Simulation summary

crystal; space group; system; theory; result
Fe2CoNi; P4/mmm; -; MACE-MPA-0 (machine-learned potential); "shear modulus (Hill average) 50.15 GPa; Young's modulus (Hill average) 135.4 GPa; elastic constant C11 256.8 GPa; elastic constant C12 50.68 GPa; elastic constant C13 136.5 GPa; elastic constant C33 199.2 GPa"
orthorhombic FeCoNi; Imm2, no. 44; -; r2SCAN; "density of states within about 0.4 eV of the Fermi level 0.815 states/eV per atom; spin polarisation near the Fermi level -66.80 %; largest spin moment on one atom 2.775 μB"
MnP-type ZrTe (001) surface; Pnma, no. 62; 10.5 Å thick; PET-OMAD-S (machine-learned potential); surface energy 1.04 J/m²
rhombohedral Sn₂SeTe (112̄0) surface; R3̄m, no. 166; 4.3 Å thick; LDA; electron affinity 4.03 eV
ilmenite-type LiAsO₃; -; neutral V_{Li} defect, supercell size: 40 atoms, reference: pure elements; LDA; formation energy 6.06 eV
monoclinic GeSiN₂O; Cm, no. 8; neutral V_{O} defect, 35-atom supercell, -1.5% in-plane biaxial strain, (001)-oriented in the ordered crystal's frame; PBE; "mean outward shift of the defect site's first shell of neighbours -0.259 Å; largest shift of a host atom 0.405 Å"
Ga3PAsSb; P3m1; (11-20) surface, 8.2 Å film; PBE; electron affinity 3.90 eV
orthorhombic TiMoSi₂; Pmn2₁, no. 31; -; PBE; density of states within about 0.2 eV of the Fermi level 0.482 states/eV per atom
cubic LiMg₃Ag₄; Im3̄m, no. 229; neutral V_{Ag} defect, 32-atom supercell; PBE; "mean outward shift of the defect site's first shell of neighbours -0.058 Å; largest shift of a host atom 0.073 Å"
MnP-type NiSi; -; Sn_{Si} defect, 1 in every 16 substituted; RPBE; density of states within about 0.4 eV of the Fermi level 0.301 states/eV per atom
orthorhombic CdZn₃Sn₂O₈; Imm2, no. 44; -; HSE06@PBE; "calculated widest gap near the Fermi level 2.561 eV; calculated gap between filled and empty levels 2.561 eV"
orthorhombic Co₂Cu₂Al (110) surface; Imm2, no. 44; 4.1 Å thick; LDA; magnetic moment 0.55 μB per atom